Computed values

the gas-phase reaction HfI4 + Si(NH2)4 → Hf(NH2)I3 + SiI(NH2)3 (second reactant: a molecular model of an amino group; surface modeled: silicon nitride) was studied in CCSD(T)//ωB97X-D3(BJ) (remark: not checked against measurements; the pair has a much lower bound form, so the molecule may stay on the site instead), where its enthalpy of reaction at 298 K equals 44.1 kJ/mol.

the cyclo[CCHCHCHCHCH](a) → CHCHCHCHCHC(a) step on a TiN(100) slab with mixed N–Ti termination was studied in rev-vdW-DF2 (remark: this method missed its lab check), where its transition-state energy relative to the adsorbed reactant equals 2.14 eV.